At the DFT (LDA) level, a two-dimensional structure of hexagonal MoSeTe (P63mc, #186) (2L) (remark: doubtful) shows an electron affinity of 5.05 eV.